Calculated properties

When Au substituting for Mn in Heusler MnCo2Si (Fm-3m) (1 in 8) is calculated with r²SCAN, the density of states within about 0.4 eV of the Fermi energy is 0.293 states/eV per atom, the total spin moment per cell is 40 μ_B and the max. atomic spin moment ms is 3.273 μ_B.
When SnGe2 (Imma, #74) is calculated with r2SCAN+rVV10, the density of states within about 0.2 eV of the Fermi energy is 0.053 states/eV per atom.
When neutral Cu in an interstitial position (Cu_i) in TaSn3S8 (P2/m, #10) (24-atom cell) is calculated with HSE06+D3(BJ), the density of states within about 0.4 eV of the Fermi energy is 0.165 states/eV per atom.
We ran PBEsol on a neutral Ni vacancy (site 1 of 2) in RuPtNi2Al4 (P4/mmm) (32-atom cell) and found that its density of states within about 0.4 eV of the Fermi energy is 0.376 states/eV per atom.